Simulation summary

Crystal  Symmetry  Theory  Result  measured
CaAcSb2  P63/mmc  DFT-r2SCAN  crystal density 5.85 g/cm^3; energy relative to competing phases 62 meV atom⁻¹; cohesive energy per atom 3.92 eV atom⁻¹  -
Ga2Zn2Co4Mn7V  P-42m  DFT-r2SCAN  crystal density 7.68 g/cm^3; energy relative to competing phases 102 meV atom⁻¹; cohesive energy per atom 3.57 eV atom⁻¹; DOS(EF) 0.39 per eV per atom  -
NiTc7  P-3m1  DFT-r2SCAN  crystal density 11.23 g/cm^3; energy relative to competing phases 39 meV atom⁻¹; DOS(EF) 0.78 per eV per atom  -
CsBa2GeO4F  I4/mcm  DFT-r2SCAN  crystal density 5.71 g/cm^3; energy relative to competing phases 27 meV atom⁻¹; cohesive energy per atom 5.02 eV atom⁻¹  -
AlIn3LiAs3Se2  Imm2  r2SCAN+rVV10  crystal density 4.87 g/cm^3; energy relative to competing phases 43 meV atom⁻¹; cohesive energy per atom 3.46 eV atom⁻¹  -
GeS  Cmc2_1  r2SCAN+D4  crystal density 3.29 g/cm^3; energy relative to competing phases 113 meV atom⁻¹  GeS (amorphous): density 3.31 g/cm³ (freshly precipitated powder)
TlPdTe  Pnma  DFT-r2SCAN  crystal density 9.05 g/cm^3; cohesive energy per atom 3.08 eV atom⁻¹; DOS(EF) 0.369 per eV per atom  -
ordered Ga2SiAsTe0.5Se1.5  P3m1  vdW-DF3-opt2  crystal density 4.70 g/cm^3  -
SnIr  P-62m  DFT-r2SCAN  crystal density 12.99 g/cm^3; cohesive energy per atom 5.43 eV atom⁻¹; DOS(EF) 0.19 per eV per atom  -
Pa4Cu2O11  C2/c  r2SCAN+U  crystal density 7.51 g/cm^3  -
V2Be2MgO8  P-3  DFT-r2SCAN  crystal density 3.15 g/cm^3; energy relative to competing phases 13 meV atom⁻¹; cohesive energy per atom 5.94 eV atom⁻¹  -
CaTl8O5  R-3m  DFT-r2SCAN  crystal density 9.31 g/cm^3; energy relative to competing phases 2 meV atom⁻¹; cohesive energy per atom 3.39 eV atom⁻¹  -
Mg2B2O  R-3m  DFT-r2SCAN  crystal density 2.99 g/cm^3; energy relative to competing phases 82 meV atom⁻¹; cohesive energy per atom 4.95 eV atom⁻¹; DOS(EF) 0.13 per eV per atom  -
SiO2  C2/m  DFT-r2SCAN  crystal density 1.68 g/cm^3; energy relative to competing phases 20 meV atom⁻¹; cohesive energy per atom 6.45 eV atom⁻¹  SiO2 (amorphous, fused silica): density 2.21 g/cm³ (298 K); SiO2 (phase not stated): cohesive energy 1864.9 kJ/mol, or 6.4428 eV per atom (enthalpy of atomisation at 298 K)
ordered W0.5Mo0.5Te0.5Se1.5  Pmn2_1  r2SCAN+rVV10  crystal density 8.13 g/cm^3; energy relative to competing phases 21 meV atom⁻¹; cohesive energy per atom 4.72 eV atom⁻¹  -
ScNb2MoC3H  R3m  DFT-r2SCAN  crystal density 6.84 g/cm^3; energy relative to competing phases 60 meV atom⁻¹; cohesive energy per atom 6.52 eV atom⁻¹; DOS(EF) 0.35 per eV per atom  -
NbTiSrRbO6  Cm  DFT-r2SCAN  crystal density 5.27 g/cm^3; energy relative to competing phases 28 meV atom⁻¹; cohesive energy per atom 6.12 eV atom⁻¹  -
In2TeSe4  I4/m  r2SCAN+rVV10  crystal density 5.61 g/cm^3; energy relative to competing phases -2 meV atom⁻¹; cohesive energy per atom 3.15 eV atom⁻¹  -
LaAlF6  R-3m  DFT-r2SCAN  crystal density 5.04 g/cm^3; energy relative to competing phases 42 meV atom⁻¹; cohesive energy per atom 5.75 eV atom⁻¹  -
Li2MgGe2Te2Se2  R-3m  r2SCAN+rVV10  crystal density 4.85 g/cm^3; cohesive energy per atom 3.30 eV atom⁻¹  -
Ni4Co  I4/m  DFT-r2SCAN  crystal density 9.25 g/cm^3; energy relative to competing phases 18 meV atom⁻¹; cohesive energy per atom 4.66 eV atom⁻¹; DOS(EF) 1.21 per eV per atom  -
Li3BO  P-3m1  DFT-r2SCAN  crystal density 1.74 g/cm^3; energy relative to competing phases 32 meV atom⁻¹; cohesive energy per atom 4.00 eV atom⁻¹; DOS(EF) 0.05 per eV per atom  -
AgPdCaLiSb2  R3m  r2SCAN+rVV10  crystal density 6.14 g/cm^3; energy relative to competing phases 138 meV atom⁻¹; cohesive energy per atom 3.41 eV atom⁻¹; DOS(EF) 0.56 per eV per atom  -
Cu2ZnSnSe2S2  Fmm2  DFT-r2SCAN  crystal density 5.17 g/cm^3; energy relative to competing phases 21 meV atom⁻¹; cohesive energy per atom 3.45 eV atom⁻¹  -
NiZr3O  Cmcm  DFT-r2SCAN  crystal density 7.21 g/cm^3; energy relative to competing phases -25 meV atom⁻¹; cohesive energy per atom 6.31 eV atom⁻¹; DOS(EF) 0.63 per eV per atom  -
NbBaO3  P23  DFT-r2SCAN  crystal density 6.05 g/cm^3; energy relative to competing phases 191 meV atom⁻¹; cohesive energy per atom 6.32 eV atom⁻¹; DOS(EF) 0.20 per eV per atom  -
HfGeTe  P4/nmm  r2SCAN+rVV10  crystal density 9.92 g/cm^3; energy relative to competing phases 14 meV atom⁻¹; cohesive energy per atom 5.18 eV atom⁻¹; DOS(EF) 0.12 per eV per atom  density 9.88 g/cm³ (tetragonal, X-ray density)
Rb4Hf2O2F10  C2/m  r2SCAN+rVV10  crystal density 5.41 g/cm^3; energy relative to competing phases 28 meV atom⁻¹; cohesive energy per atom 5.17 eV atom⁻¹  -
Cu4Pt3IrAs  Amm2  DFT-r2SCAN  crystal density 14.61 g/cm^3; energy relative to competing phases 153 meV atom⁻¹; cohesive energy per atom 4.81 eV atom⁻¹; DOS(EF) 0.38 per eV per atom  -
ZnGaSnAs3  C2221  r2SCAN+rVV10  crystal density 5.49 g/cm^3; energy relative to competing phases 5 meV atom⁻¹; cohesive energy per atom 3.19 eV atom⁻¹  -
NaVO3  Cc  DFT-r2SCAN  crystal density 3.70 g/cm^3; energy relative to competing phases 62 meV atom⁻¹; cohesive energy per atom 5.28 eV atom⁻¹  NaVO3 (β, metamunirite, Pnma): density 2.877 g/cm³ (synthetic, specific gravity)
Ga4PtW  F222  DFT-r2SCAN  crystal density 12.08 g/cm^3; energy relative to competing phases 129 meV atom⁻¹; cohesive energy per atom 4.39 eV atom⁻¹  -